Simulation summary

Compound  System  Functional  Remark  Result
amorphous In-Ga-Zn oxide (In:Ga:Zn = 2:2:1)  O atom (bonded to 2 In and 1 Ga at 1.86 to 2.13 Å), defect-free, quenched sample 7  DFT-r2SCAN  such values missed their lab check; a learned potential made the glass  ¹⁷O quadrupolar coupling constant C_Q 5.83 MHz; asymmetry η_Q of the quadrupole coupling tensor 0.29
amorphous indium gallium zinc oxide with an atomic ratio of In:Ga:Zn = 1:3:2  O atom (bonded to 2 In and 1 Ga; 3.17 Å from the defect) at interstitial H (charge -1; as a hydroxyl; nearest metals Zn at 2.4 Å, Zn at 2.5 Å, Zn at 2.8 Å, In at 2.9 Å and Ga at 2.9 Å)  HSE06 on r2SCAN geometries  such values missed their lab check; a learned potential made the glass; metals trap two of the electrons, and in HSE06 such forms are almost never as stable as charge +1  ¹⁷O quadrupolar coupling constant C_Q 4.53 MHz
non-crystalline InGaZnO4  O atom (bonded to 3 In, 1 Ga and 1 Zn; 2.48 Å from the defect) at an O vacancy holding one H (charge +1; as H on metal; the missing O was bonded to 1 In, 1 Ga and 2 Zn; nearest metals Ga at 2.0 Å, Zn at 2.2 Å, Zn at 2.4 Å, In at 3.0 Å and Ga at 3.1 Å)  DFT-r2SCAN  such values missed their lab check; a learned potential made the glass  ¹⁷O quadrupolar coupling constant C_Q 2.29 MHz; asymmetry η_Q of the quadrupole coupling tensor 0.31
amorphous indium gallium zinc oxide with an atomic ratio of In:Ga:Zn = 1:2:1  O atom (bonded to 2 Ga and 1 Zn at 1.83 to 2.09 Å), quenched structure 2, no defects  r2SCAN with semicore states  such values missed their lab check; a learned potential made the glass  ¹⁷O quadrupolar coupling constant C_Q 4.07 MHz